{"formula": "methylated a-SiO2 (SiOCH model) with 2.8 Si-CH3 and 1.4 OH per nm²", "case": "Ge2H6 adsorbed, supercell area 1.45 nm², p_gas = 10 Pa", "xc": "transition-state theory on rev-vdW-DF2//r2SCAN+rVV10", "remark": "not checked against measurements; one patch of a glass that a learned potential made; the slab may have a lower form", "log10 θ_mol,eq (fractional, non-reactive) at 250 °C": -8.5}
{"formula": "amorphous Si3N4 with 4.3 NH2 and 4.3 NH per nm², carrying the product of Ru(chd)(CO)3 → Ru(chd)(CO)2* + CO", "case": "H2 adsorbed, 1.16 nm² cell, gas at 10 Pa", "xc": "transition-state theory on r2SCAN+rVV10", "remark": "not checked against measurements; one patch of a glass that a learned potential made; the slab has a lower form", "log10 θ_mol,eq (fractional, non-reactive) at 250 °C": -7.0}
{"formula": "clean Ru(0001)", "case": "tetrakis(ethylmethylamido)hafnium adsorbed on a full inhibitor layer of (dimethylamino)trimethylsilane (bound by SiMe3(NMe2) → SiC5H14N* + ½ H2; 1.9 per nm²), less one molecule per cell,, supercell area 1.57 nm², p_gas = 10 Pa", "xc": "transition-state theory on r2SCAN+rVV10", "remark": "not checked against measurements; the inhibitors move aside, over an unknown barrier; with estimated vibrations", "log10 θ_mol,eq (fractional, non-reactive) at 250 °C": 0.0}
{"formula": "a-HfO2 slab with 6.7 surface OH per nm²", "case": "(cyclopentadienyl)tris(dimethylamido)hafnium adsorbed on a full inhibitor layer of ethanol (bound by EtOH + OH* → C2H5O* + H2O; 5.9 per nm²), supercell area 1.19 nm², p_gas = 10 Pa", "xc": "transition-state theory on rev-vdW-DF2//r2SCAN+rVV10", "remark": "not checked against measurements; one patch of a glass that a learned potential made; with estimated vibrations", "log10 θ_mol,eq (fractional, non-reactive) at 250 °C": -9.4}